compound  space group  system  theory  remark  highest-frequency Γ mode without LO–TO splitting [cm-1]
cubic Cs2NpI6  Fm-3m, no. 225  -  MACE-MPA-0+D3(BJ) (machine-learned potential)  without LO-TO splitting  151
orthorhombic Sc2MnCuGe4  Amm2, no. 38  -  SevenNet-l3i5 (machine-learned potential)  without LO-TO splitting  270
K2TeBr4I2  C2/m  -  GGA-PBEsol  without LO-TO splitting  190
orthorhombic Mg2Zn5O7  Imm2, no. 44  ordering with Imm2 symmetry, 29% of pairs unlike  MACE-MPA-0 (machine-learned potential)  without LO-TO splitting  555
tetragonal AuCu2AsSe4  P-42m, no. 111  -  PET-OMAD-S (machine-learned potential)  without LO-TO splitting  196
rhombohedral KNa2P  R3m, no. 160  -  PET-MAD-S 1.6 (machine-learned potential)  without LO-TO splitting  241
TaIr3  I4/mmm  -  MACE-MPA-0 (machine-learned potential)  without LO-TO splitting  172
Zr2Ti2Cr3N7  R3m  -  PET-OMat-S (machine-learned potential)  without LO-TO splitting  578